First-principles data

formula, symmetry, system, functional, remark, result
MgCdSi2P4, I-4, -, r2SCAN's bands fitted to HSE06's (with spin-orbit coupling), -, "band-gap energy of the bands employed, from HSE06 with spin-orbit coupling (SOC) 2.11 eV"
TlFe2Se2, Cmcm, -, r2SCAN meta-GGA, -, enthalpy of formation -0.4 eV per atom
awaruite (FeNi3), -, "double counting: fixed, bands: pbesol, kelvin: 600, wavelength: 5000", "PBEsol+DMFT at 600 K with a fixed double counting, paramagnetic, from the conductivity under 0.5 eV", -, "ħω_p (DMFT, σ(ω) integrated from 0 to 0.5 eV) 5.09 eV"
(20-21)-oriented Sr3Al3NbSi2O14 surface, P321, -, r2SCAN meta-GGA, may be polar, γ_surf 1.4 J m⁻²
TiPd5Si, P4/mmm, -, r2SCAN meta-GGA, -, volume 15 Å³/atom
La3InTe6, Cmc21, -, r2SCAN+rVV10, -, highest principal lattice thermal conductivity (LTC) at room temperature from an r2SCAN phonon BTE calculation 1.62 W/(m K)
Na3AgS2, R-3c, -, HSE06 hybrid DFT, -, calculated energy gap 3.2 eV
(101)-oriented Sc2SbSe surface, Pmmn, -, r2SCAN meta-GGA, -, γ_surf 0.9 J m⁻²
CuPt-ordered InGaP2, R3m, (11-20) surface, r2SCAN+rVV10, -, γ_surf 0.8 J m⁻²
(001)-oriented YCo2B2 surface, I4/mmm, treated as non-magnetic, r2SCAN meta-GGA, -, γ_surf 2.0 J m⁻²
Na2ZnSnO4, Pc, -, r2SCAN meta-GGA, -, volume 15 Å³/atom
Ag5Te3, I4/mcm, -, HSE06 hybrid DFT, -, calculated energy gap 0.0 eV
Cd2SnGeP4, I-4, -, Boltzmann equation in r2SCAN+rVV10, -, "relative coherence contribution to the lattice thermal conductivity at room temperature (BTE, r2SCAN) 0.41 %; highest-to-lowest directional ratio of lattice thermal conductivity κl at room temperature obtained by solving the BTE with r2SCAN force constants 1.11; κ_lat along the lowest-conductivity axis (T = 300 K, BTE, r²SCAN) 12.33 W/(m K); r2SCAN Boltzmann-equation mean phonon linewidth relative to frequency at room temperature 0.57 %; orientation-averaged phonon thermal conductivity at room temperature from r²SCAN Boltzmann transport calculations 13.24 W/(m K); r²SCAN+rVV10 κl,avg at room temperature and grain size d = 20 nm 2.15 W/(m K)"
Sc2SeS2, Immm, carriers: holes, "a model fitted to full electron-phonon transport (PBEsol, on bands fitted to HSE06's, with spin-orbit coupling)", not converged, "highest direction-averaged hole power factor (PF), modeled by a fit to full matrix elements 4.0 μW/(cm K²)"
Ra2Sc2O5, Pbam, -, r2SCAN meta-GGA, -, calculated smallest direct gap 3.16 eV
La2WN3, C2/c, -, r2SCAN meta-GGA, -, theoretical density 8.73 g/cm³; energy relative to competing phases 64 meV/atom; cohesive energy per atom 6.32 eV per atom; density of states at the Fermi level 0.40 per eV per atom